Computed values

compound & symmetry & case & functional & quadrupole coupling eQVzz/h of ²⁷Al [MHz] & field-gradient asymmetry η & net spin on the atom (in its Voronoi cell) [electrons] & net s spin on the atom (in its PAW sphere) [electrons] & net p spin on the atom (in its PAW sphere) [electrons] & net d spin on the atom (in its PAW sphere) [electrons] \\
\hline
wurtzite aluminium nitride & P63mc & Sc-on-Al substitution next to a Ca-on-Al substitution, charge 0, spin 1/2, about C1 symmetry, nucleus: Al with 4 N at 1.85 to 1.90 Å, 1.9 Å from the atom with the most spin & HSE06 & 6.28 & 0.68 & -0.005 & -0.003 & -0.006 & 0.003 \\